Computed values

Q: What does HSE06 ΔSCF on r2SCAN+rVV10 geometries give for a surface Hf atom (bonded to 3 O and 3 F, and to P of the adsorbate; 2.7 Å below the adsorbate-free surface's top heavy atom) beside intact adsorbed PH3 on amorphous HfO2 with 6.7 F atoms/nm² (coverage 0.84 per nm²) (remark: its lab check passed, but had no case like this; one small patch, and a learned potential made the glass; the surface is metastable, as it has a lower form; a bond of the surface opens; less sure for a transition metal in a compound)?
A: The core-level Hf 4f7/2 binding-energy shift (relative to the substrate's own line) is 0.61 eV.